First-principles data

Within PET-MAD-S 1.6 (machine-learned potential), monoclinic NbMo3As4 [Pm] (biaxially strained by -0.5% in the (001) plane) is found to have a cell volume per atom of 16.7 Å³/atom.
O'3-sodium nickel oxide was studied in PBE, where its softest optical mode frequency at q = 0 (negative if unstable) equals 179.5 cm⁻¹.
Within PBE+U, tetragonal Eu5B4P6 [P4/mbm] is found to have a cell volume per atom of 19.9 Å³/atom.
Within PBEsol, tetragonal SrAl4 [I4/mmm] is found to have a softest optical mode frequency at q = 0 (negative if unstable) of 65.19 cm⁻¹.
Within PBEsol, a two-dimensional crystal of In5GaTe4Se2 is found to have an IP of 5.52 eV.
Within PBE, rhombohedral In2Al2BN5 [R3m] (external pressure of 3 GPa) is found to have a lattice parameter a of 3.181 Å, a cell parameter along the c axis of 39.63 Å, a mass per unit volume of 5.227 g/cm3, an avg. NN distance rNN of 1.835 Å, a shortest N–neighbor distance in the first coordination shell of 1.470 Å and a longest N–neighbour distance in the first coordination sphere of 2.150 Å.
cubic NiCr2Se4 [Fd-3m] (uniaxial [001] strain of +1.5%) was studied in MACE-MPA-0 (machine-learned potential), where its cell volume per atom equals 19.5 Å³/atom.
Within PBE, orthorhombic ScSn2BiO6 [Imm2] (remark: doubtful: the gap is so narrow that the bands may be inverted) is found to have an electron effective mass m* of 0.62 m0.
trigonal Ga4TeSeS2 [P3m1] was studied in PET-OMAD-S+D3(BJ) (machine-learned potential), where its softest optical mode frequency at q = 0 (negative if unstable) equals 29.81 cm⁻¹.
Within PBEsol, YAlN2 [R-3m] (remark: without LO-TO splitting) is found to have a top zone-centre optical mode of 622 cm⁻¹.
Measurements on NbN (phase not stated) find a formation enthalpy of -235.1 kJ/mol (298 K). Within PET-OMat-S (machine-learned potential), δ-niobium nitride is found to have a ΔHf of -0.90 eV per atom.
orthorhombic CuGe3Te4 [Cmmm] (external pressure of 2 GPa) was studied in WC, where its DOS near EF (about ±0.2 eV) equals 0.399 states/eV per atom.